Calculated properties

[r2SCAN + SOC] YPtSn (space group Pnma, orthorhombic), structure optimized with r2SCAN, axes chosen so that c > a > b: ballistic conductance per unit area across the (001) plane = 0.291 ×10¹⁵ S/m², ballistic conductance per unit area across the (100) plane = 0.302 ×10¹⁵ S/m², ballistic conductance per unit area across the (010) plane = 0.505 ×10¹⁵ S/m², ballistic conductance per unit area across the (110) plane = 0.451 ×10¹⁵ S/m², ballistic conductance per unit area across the (101) plane = 0.298 ×10¹⁵ S/m², ballistic conductance per unit area across the (011) plane = 0.466 ×10¹⁵ S/m²
[r2SCAN with a full core hole] amorphous phase of In-Ga-Zn-O with 1:1:4 cation stoichiometry, O atom (neighbours Ga at 1.90 Å (which has 4 O), Zn at 1.94 Å (4 O), Zn at 1.98 Å (3 O), Zn at 2.06 Å (4 O); 3.45 Å from the defect) at an O vacancy (charge 0; the missing O was bonded to 4 Zn; nearest metals Zn at 1.5 Å, Zn at 1.8 Å, Zn at 1.9 Å, Zn at 2.8 Å and Zn at 3.3 Å), 1 eV smearing, energy calibration from the experimental ZnO peak position (remark: not checked against measurements; a learned potential made the glass): O K-edge XANES peak height (absolute cross section, peak 1 of 2) = 1.38 Mb, cross section at the 2nd of 2 maxima in the O K-edge NEXAFS = 0.47 Mb